First-principles data

When the trigonal Zr8Si2C7(01-13) surface [P-3m1, trigonal] is calculated with DFT-r2SCAN, the work function is 3.42 eV. When the orthorhombic PtTa(011) surface [Pmma, orthorhombic] is calculated with DFT-r2SCAN, the work function is 4.67 eV. When the tetragonal GaTaAs(001) surface [I4/mmm, tetragonal] is calculated with DFT-r2SCAN, the work function is 5.31 eV. We ran DFT-r2SCAN on the (112) surface of TiP2 [I4/mcm] and found that its work function is 4.72 eV. When the hexagonal Ni3CaB2(20-21) surface [P6/mmm, hexagonal] (no spin) is calculated with DFT-PBEsol, the work function is 3.63 eV. We ran r²SCAN+rVV10 on the cubic Hf2LiS4(111) surface [Fd-3m, cubic] and found that its work function is 3.27 eV. When the (211) surface of L12 Pt3Sn [Pm-3m] is calculated with DFT-r2SCAN, the work function is 5.00 eV. When the (11-20) surface of SrAuAl [P-6m2] is calculated with DFT-r2SCAN, the work function is 3.06 eV.